{"compound": "Ga5N2PAs2", "space_group": "Cm", "method": "HSE06 hybrid DFT", "computed E_LUMO − E_HOMO [eV]": 0.111}
{"compound": "Hf2TiZrO8", "space_group": "I-4", "system": "neutral vacancy on the Ti sublattice, simulation box of 48 atoms", "method": "r2SCAN meta-GGA", "M_tot per cell [μB]": 4, "largest local spin magnetic moment μ_spin [μB]": 0.752}